ωB97M-V//ωB97X-D3(BJ) gives the gas-phase dissociation Ru(CO)3(tBu-dad)⁺ → Ru(CO)2(tBu-dad) + CO⁺ (tBu-dad: 1,4-di-tert-butyl-1,4-diazabutadiene) (remark: not checked against measurements; a ground state's spin is unsure) a dissociation energy at 0 K of 9.58 eV.
DD-r2SCAN gives sulfur on a lattice site neighboring an interstitial nickel atom ($\mathrm{S_{Si}}$–$\mathrm{Ni_{i}}$) in diamond cubic silicon (space group Fd$\bar{3}$m, no. 227) (M$_{tot}$ = 1 μ_B at q = +1, M$_{tot}$ = 0 μ_B at q = 0, metastable state at q = +1) (remark: it has rearranged away from the named sites; such values missed their lab check) a vertical emission energy if radiative (electron capture at charge +1) of 0.48 eV, a vertical photoionization energy (electron release from charge 0) of 0.87 eV, a vertical emission energy if radiative (hole capture at charge 0) of 0.28 eV and a vertical photoionization energy (hole release from charge +1) of 0.67 eV.
HSE06-D3(BJ)//r2SCAN+rVV10 gives the reaction O-[C4H12NSi]* + Hf(OtBu)4 → O-Hf(OtBu)3* + [C4H12NSi]OtBu (Hf(OtBu)4 = tetrakis(tert-butoxo)hafnium) at a full inhibitor layer of bis(dimethylamino)dimethylsilane (bound by SiMe2(NMe2)2 + H* → SiC4H12N* + C2H7N; 1.7 per nm²), less one molecule per cell, on amorphous HfO$_{2}$ surface with an OH density of 6.7 nm⁻² (surface cell area 1.19 nm²) (remark: not checked against measurements; one patch of a glass that a learned potential made) a reaction energy (from the separated reactants to the adsorbed products) of -0.70 eV and a reaction energy (from the separated reactants to the separated products) of -0.05 eV.
ωB97M-V//ωB97X-D3(BJ) gives gaseous MoCl2(OtBu) (name: (tert-butoxo)dichloromolybdenum) (remark: not checked against measurements) an adiabatic electron affinity of 1.66 eV.
transition-state theory with Eckart tunneling on ωB97M-V//ωB97X-D3(BJ) predicts that the gas-phase reaction HfCpCl3 + SiH(OSiH3)3 → Hf(Si(OSiH3)3)CpCl2 + HCl (second reactant: a molecular model of a hydride; surface modeled: silica) (remark: not checked against measurements; another of the model's groups binds in the highest saddle, which may lie too low) has a log10 of the reaction probability per collision (100 °C, high-pressure limit) of -36.5, a log10 of the reaction probability per collision (200 °C, high-pressure limit) of -30.4, a log10 of the reaction probability per collision (300 °C, high-pressure limit) of -26.3 and a log10 of the reaction probability per collision (400 °C, high-pressure limit) of -23.4.
DD-PBE0 on r2SCAN+rVV10 geometries gives (Y, Ta) co-doped rutile TiO$_{2}$ with 1 Y and 1 Ta on Ti sites in 8 formula units (most stable configuration found, cell and ions fully relaxed, Cm symmetry) (remark: not checked against measurements) a calculated band gap of 3.43 eV.
transition-state theory on optB88-vdW//r2SCAN+rVV10 predicts that the reaction [C4H11O2Si]* + Mo(CO)6 → [C4H11O2Si]Mo(CO)5* + CO at a full inhibitor layer of butyltrihydroxysilane (bound by Si(nBu)(OH)3 + H* → SiC4H11O2* + H2O; 2.8 per nm²), less one molecule per cell, on amorphous SiO$_{2}$ surface with an OH density of 4.1 nm⁻² (1.45 nm² supercell, gas pressure 10 Pa) (remark: not checked against measurements; one patch of a glass that a learned potential made; the slab has a lower form; with estimated vibrations) has a log10 of the net rate per site in s⁻¹, ignoring competing reactions (150 °C) of -4.8, a log10 of the net rate per site in s⁻¹, ignoring competing reactions (250 °C) of -3.9 and a log10 of the net rate per site in s⁻¹, ignoring competing reactions (350 °C) of -3.2.
rev-vdW-DF2 gives Rh(CO) adsorbed on Si-terminated MnP-type RhSi(011) (axes b < a < c) a shortest bond from adsorbate Rh to surface Si of 2.27 Å, a shortest bond from adsorbate Rh to surface Rh of 2.73 Å, a Rh-C bond length within the adsorbate of 1.86 Å and a C-O bond length within the adsorbate of 1.16 Å.
HSE06 (relaxed in HSE06) predicts that one N atom replacing one O atom in amorphous In-Ga oxide (In:Ga atomic ratio 3:1) (O site originally coordinated by two Ga at 1.84 and 1.98 Å and two In at 2.24 and 2.43 Å) (remark: a learned potential made the glass; not checked against measurements, and a related check on crystals missed; one site in one model) has an effective correlation energy U of -0.56 eV.
r2SCAN+rVV10 predicts that wurtzite Al0.83Sc0.17N with Y on 8.33% of the cation sites (stress-free, one quasi-random Al36Sc8Y4N48 cell) has a mean Born effective charge of N (perpendicular to c) of -2.72 e and a mean Born effective charge of N (along c) of -2.87 e.
RPBE//rev-vdW-DF2 predicts that Al(CH$_{3}$)Cl$_{2}$* → Al(CH$_{3}$)Cl* + Cl* on Ru(0001) (remark: this method puts whole depositions too far uphill; a bond is so stretched that an adsorbate may be little more than its pieces) has a reaction energy (each species adsorbed separately) of -0.28 eV.
DD-PBE0 on HSE06 geometries predicts that an interstitial carbon atom ($\mathrm{C_{i}}$) in w-aluminum nitride (charge 0, spin 1, about Cs symmetry, nucleus: Al with 4 N at 1.87 to 1.90 Å, 4.59 Å from the atom with the most spin, mean of 2 alike) (remark: the ground state is unsure) has a quadrupole coupling eQVzz/h of ²⁷Al of 2.42 MHz and a net spin on the atom (in its Voronoi cell) of 0.004 electrons.
r2SCAN+rVV10 gives the reaction N-Si(SiCl3)Cl2* + NH3 → N-Si(SiCl3)Cl(NH2)* + HCl (co-reactant's ligand exchange; following N-H* + Si2Cl6 → N-Si(SiCl3)Cl2* + HCl; the grafted Si is bonded to one NH of the surface; SiCl3 = trichlorosilyl) on β-Si$_{3}$N$_{4}$(0001) substrate with reactive-site densities of 6.0 NH$_{2}$/nm² and 6.0 NH/nm² (1.50 nm² supercell) (remark: not checked against measurements) an adsorption energy before reaction (negative if bound) of -0.59 eV, a reaction energy (from the separated reactants to the separated products) of 0.40 eV, a reaction energy (from the separated reactants to the separated products, at the best site found) of 0.25 eV, a reaction energy (from the separated reactants to the adsorbed products, before desorption) of 0.00 eV and a desorption energy of the gaseous product of 0.40 eV.
a collision-limit estimate on ωB97M-V//PBE0-D3(BJ) predicts that the gas-phase reaction Sn(allyl)Cl3 → SnCl3 + allyl (remark: not checked against measurements) has a log10 of an upper bound on the high-pressure rate constant in s⁻¹ (200 °C) of -5.3, a log10 of an upper bound on the high-pressure rate constant in s⁻¹ (300 °C) of -1.1 and a log10 of an upper bound on the high-pressure rate constant in s⁻¹ (400 °C) of 1.8.
r2SCAN gives gold on a lattice site ($\mathrm{Au_{Ge}}$) in diamond-cubic germanium (space group Fd$\bar{3}$m, no. 227) (total spin moment of 0 μB in the -1 charge state and 1 μB in the -2 charge state) (remark: the spin is unsure; one charge would lose its carrier to a band; such values missed their lab check) an emission width at 0 K (hole capture at charge -2) of 0.05 eV.
optB88-vdW//rev-vdW-DF2 gives CH$_{2}$N(ads) on Mo$_{5}$Si$_{3}$(110) with Si termination (remark: the same calculation in rev-vdW-DF2 missed its lab check) a formation energy (against CH4(g), NH3(g) and H2(g)) of 0.56 eV.
r2SCAN with HSE06 band edges predicts that Ca on Si's site in 3C-SiC (space group F-43m) (remark: such peaks were too low in GaN) has an emission peak if radiative (electron capture at charge +1) of 0.86 eV.
r2SCAN on r2SCAN+rVV10 geometries predicts that a free-standing (011) film of 6 cation layers cut from monoclinic (P21/c) Hf0.5Zr0.5O2 (Hf and Zr in alternate planes, bare) (remark: not checked against measurements) has a surface energy (mean of both faces) of 1.66 J/m2, an energy relative to the bulk monoclinic (P21/c) phase of 649.6 meV per cation and a magnitude of the difference between its faces' vacuum levels of 0.00 eV.
HSE06 (partly with r2SCAN force constants) + T-matrix and Boltzmann transport gives P on In's site in zinc-blende InAs (space group F-43m) (charge +2, no free-carrier scattering, 1e20 defects/cm³) (remark: the same calculation in r2SCAN missed its lab check on dopants that give free carriers) a mean phonon-defect scattering rate from the mass change alone (0.5 THz) of 0.029 ns⁻¹, a mean phonon-defect scattering rate from the mass change alone (1 THz) of 0.58 ns⁻¹, a mean phonon-defect scattering rate from the mass change alone (1.5 THz) of 5.6 ns⁻¹ and a mean phonon-defect scattering rate from the mass change alone (2 THz) of 36 ns⁻¹.
B3LYP-D4/C-PCM with 12 explicit outer waters gives aqueous [AlF4(H2O)2]⁻ (octahedral, singlet) a mean bond length from Al to F of 1.809 Å, a mean bond length from Al to water of 1.965 Å, a number of hydrogen bonds donated to the outer waters of 4 and a number of hydrogen bonds accepted from the outer waters of 6.
HSE06 on r2SCAN geometries predicts that a Zn atom (bonded to 4 O; 3.99 Å from the defect) at an O vacancy (charge +2; the missing O was bonded to 1 In and 3 Zn; nearest metals Zn at 2.0 Å, Zn at 2.3 Å, In at 2.6 Å, Zn at 2.7 Å and Zn at 3.3 Å) in amorphous In-Zn oxide (In:Zn = 1:3) (remark: such values missed their lab check; a learned potential made the glass) has a quadrupole coupling C_Q of ⁶⁷Zn of 21.4 MHz.
HSE06 on r2SCAN geometries gives a Ga atom (neighbours O at 1.87, 1.88, 2.02, 2.03 and 2.09 Å; nearest metal In at 3.03 Å; 2.71 Å from the defect) at interstitial H (charge +1; as a hydroxyl; nearest metals In at 2.5 Å, In at 2.7 Å, In at 2.7 Å, Ga at 2.7 Å and Ga at 2.8 Å) in amorphous form of InGaZnO$_{4}$ (remark: such values missed their lab check; a learned potential made the glass) a quadrupole coupling C_Q of ⁷¹Ga of -11.4 MHz and a field-gradient asymmetry η of 0.50.
PBE0-D3(BJ)//ωB97X-D3(BJ) predicts that the gas-phase dissociative electron attachment e⁻ + MoMeF5 → MoMeF4 + F⁻ (remark: not checked against measurements) has a thermochemical threshold energy at 0 K of -0.09 eV.
LAK gives ZrCuSi (space group Pnma, no. 62) (r2SCAN-relaxed structure, b < a < c) a product ρλ of resistivity and mean free path (constant mean free path, along a) of 13.9 ×10⁻¹⁶ Ω m², a product ρλ of resistivity and mean free path (constant mean free path, along b) of 24.0 ×10⁻¹⁶ Ω m², a product ρλ of resistivity and mean free path (constant mean free path, along c) of 24.9 ×10⁻¹⁶ Ω m² and a product ρλ of resistivity and mean free path (constant mean free path, from the conductivity's mean over directions) of 19.5 ×10⁻¹⁶ Ω m².